Calculated properties

crystal, space group, functional, result
Y2RhGa8, P4/mmm, r2SCAN, E_f -0.59 eV/atom
K2AgEuCl6, R-3m, r²SCAN+rVV10, calculated band gap of the insulating spin channel 4.21 eV